{"compound": "bare m-HfO2(-111) surface", "system": "surface Hf atom (bonded to 5 O, and to O of the adsorbate; 1.1 Å below the adsorbate-free surface's top heavy atom) beside intact adsorbed EtCOOH, adsorption density 0.76 nm⁻²", "method": "r2SCAN ΔSCF on r2SCAN+rVV10 geometries", "remark": "its lab check passed, but had no case like this; its calibration, in a metal, may not carry over; at best metastable, as a reacted form is lower; a bond of the surface opens; less sure for a transition metal in a compound", "Hf 4f7/2 binding energy (referenced to the vacuum level of the adsorbate-free surface, calibrated to one measured line) [eV]": 21.47}